DFT results

## TiFeRuGe (F-43m, No. 216)
DFT (r2SCAN) results
shear modulus of elasticity: 129 GPa
elastic modulus: 328 GPa

## PbO (Pnma, No. 62)
r2SCAN+rVV10 results
shear modulus of elasticity: 10 GPa
elastic modulus: 27 GPa

## Rb2In3 (I4/mmm, No. 139)
DFT (r2SCAN) results
shear modulus of elasticity: 12 GPa
elastic modulus: 31 GPa

## NaTi2VO6 (Cmcm)
r2SCAN+rVV10 results
shear modulus of elasticity: 34 GPa
elastic modulus: 89 GPa

## SrI2 (Fm-3m)
r2SCAN+rVV10 results
shear modulus of elasticity: 8 GPa
elastic modulus: 22 GPa

## Na5Au4O8F (C2/m)
DFT (r2SCAN) results
shear modulus of elasticity: 33 GPa
elastic modulus: 85 GPa

## Ta5Ga3 (I4/mcm, No. 140)
DFT (r2SCAN) results
shear modulus of elasticity: 90.6 GPa
elastic modulus: 235 GPa

## Al8C3N4 (R-3m, No. 166)
DFT-PBE results
shear modulus of elasticity: 104 GPa
elastic modulus: 259 GPa

## nevskite (BiSe)
r2SCAN+rVV10 results
shear modulus of elasticity: 19 GPa
elastic modulus: 47 GPa

## Ti3Zn2B5 (R-3m, No. 166)
DFT-PBE results
shear modulus of elasticity: 132 GPa
elastic modulus: 311 GPa

## TiNiAs (Pnma)
DFT-PBE results
shear modulus of elasticity: 69 GPa
elastic modulus: 181 GPa

## r-BS (R-3m)
r2SCAN+rVV10 results
shear modulus of elasticity: 48.4 GPa
elastic modulus: 114 GPa

## TiNbC2 (I41/amd, No. 141)
DFT (r2SCAN) results
shear modulus of elasticity: 216 GPa
elastic modulus: 519 GPa

## W3MnB4 (Amm2)
DFT (r2SCAN) results
shear modulus of elasticity: 196 GPa
elastic modulus: 486 GPa

## Ta5Pt2Ge (I4/mcm)
DFT (r2SCAN) results
shear modulus of elasticity: 63 GPa
elastic modulus: 173 GPa

## Ca5Sb3 (Pnma, No. 62)
r2SCAN+rVV10 results
shear modulus of elasticity: 28 GPa
elastic modulus: 67 GPa

## Fe8Zn2C (Cmmm, No. 65)
DFT (r2SCAN) results
shear modulus of elasticity: 46.9 GPa
elastic modulus: 128 GPa

## Zr2SnS6 (P-31m, No. 162)
r2SCAN+rVV10 results
shear modulus of elasticity: 21 GPa
elastic modulus: 52 GPa

## Hg3IBr5 (Cc, No. 9)
r2SCAN+rVV10 results
shear modulus of elasticity: 6 GPa
elastic modulus: 16 GPa

## RbNa2BO3 (Pmmn, No. 59)
DFT (r2SCAN) results
shear modulus of elasticity: 22 GPa
elastic modulus: 59 GPa

## RbMn3CrO8 (R-3m, No. 166)
r2SCAN+rVV10 results
shear modulus of elasticity: 34 GPa
elastic modulus: 86 GPa

## TiV2BeGe (I4/mmm, No. 139)
DFT (r2SCAN) results
shear modulus of elasticity: 77 GPa
elastic modulus: 199 GPa

## LuBi2O4Cl (P4/mmm, No. 123)
DFT-PBE results
shear modulus of elasticity: 34 GPa
elastic modulus: 88 GPa

## LiBO2 (Pna21, No. 33)
DFT (r2SCAN) results
shear modulus of elasticity: 123.4 GPa
elastic modulus: 298 GPa

## NaSnN (P63mc, No. 186)
r2SCAN+rVV10 results
shear modulus of elasticity: 26 GPa
elastic modulus: 69 GPa

## Zr3Ta2BeSi3 (P63/mcm, No. 193), NM calculation
DFT (r2SCAN) results
shear modulus of elasticity: 114 GPa
elastic modulus: 280 GPa

## Li3ScO3 (P-31m, No. 162)
DFT (r2SCAN) results
shear modulus of elasticity: 78 GPa
elastic modulus: 189 GPa

## CrCoB2 (Pmmn, No. 59)
DFT-PBE results
shear modulus of elasticity: 187 GPa
elastic modulus: 464 GPa

## AlMoO4 (P-1, No. 2)
DFT (r2SCAN) results
shear modulus of elasticity: 134 GPa
elastic modulus: 337 GPa

## KLi2YBi2 (P-3m1)
DFT (r2SCAN) results
shear modulus of elasticity: 20.4 GPa
elastic modulus: 48 GPa

## HfCu2Zn (Fm-3m, No. 225)
DFT (r2SCAN) results
shear modulus of elasticity: 51 GPa
elastic modulus: 136 GPa

## MnCoAs (Pnma, No. 62)
DFT (r2SCAN) results
shear modulus of elasticity: 67 GPa
elastic modulus: 161 GPa